Simulation summary

hafnium tin sulfide HfSnS3 (space group Pnma), evaluated at temperature T = 600 K
functional: r2SCAN+rVV10
median mean free path of heat-carrying phonons: 9.5 nm
median phonon group velocity (heat-carrying modes): 1.7 km s⁻¹
median lifetime of heat-carrying phonons: 4.5 ps